crystal, symmetry, functional, frequency of the softest polar mode [cm^-1]
Cu2MnTi2O8, Pmn21, derived from displacements and Berry phases for the dielectric response (r2SCAN+U), 108
Na6Cu3Ti2GeO12, Pc, derived from displacements and Berry phases for the dielectric response (r2SCAN+U), 101
CaOs2O6, P-31m, derived from displacements and Berry phases for the dielectric response (r2SCAN), 175
Sr2CuO3, Immm, derived from displacements and Berry phases for the dielectric response (r2SCAN+U), 160
Sr2Eu(PO4)2, R-3m, derived from displacements and Berry phases for the dielectric response (r2SCAN+rVV10), 37
FeVO4, P-1, derived from displacements and Berry phases for the dielectric response (r2SCAN+U), 189
BaCo(SO4)2, C2/m, derived from displacements and Berry phases for the dielectric response (r2SCAN+U), 53
NiV2O6, P21/c, derived from displacements and Berry phases for the dielectric response (r2SCAN+U), 131
Na2NiTiO4, P2/c, derived from displacements and Berry phases for the dielectric response (r2SCAN+U), 157
NiTi2O5, Cmcm, derived from displacements and Berry phases for the dielectric response (r2SCAN+U), 184
Ba2CuF6, Cmce, derived from displacements and Berry phases for the dielectric response (r2SCAN+U+rVV10), 75
Mn4Ti3Ge2O18, C2/m, derived from displacements and Berry phases for the dielectric response (r2SCAN+U), 144
Mn6Ti5Ge7O30, P-1, derived from displacements and Berry phases for the dielectric response (r2SCAN+U), 94
CuAlF5, C2/c, derived from displacements and Berry phases for the dielectric response (r2SCAN+U+rVV10), 120
FeAlV2O8, P-1, derived from displacements and Berry phases for the dielectric response (r2SCAN+U), 126
tapiolite FeTa2O6, -, derived from displacements and Berry phases for the dielectric response (r2SCAN+U), 125
YWMoO6, P312, derived from displacements and Berry phases for the dielectric response (r2SCAN), 109
WSi2O6, C2/c, derived from displacements and Berry phases for the dielectric response (r2SCAN+U), 102
TlFeF4, P21/m, derived from displacements and Berry phases for the dielectric response (r2SCAN+U), 45
Na6Cu3Ti2SnO12, C2/m, derived from displacements and Berry phases for the dielectric response (r2SCAN), 121
Sr3Mn2O7, I4/mmm, derived from displacements and Berry phases for the dielectric response (r2SCAN), 185
CuV2O6, P-1, derived from displacements and Berry phases for the dielectric response (r2SCAN+U), 109
MnTiO4, Cmmm, derived from displacements and Berry phases for the dielectric response (r2SCAN+U), 158
MnTiGeO5, P-1, derived from displacements and Berry phases for the dielectric response (r2SCAN+U), 94
trirutile NiTa2O6, -, derived from displacements and Berry phases for the dielectric response (r2SCAN+U), 195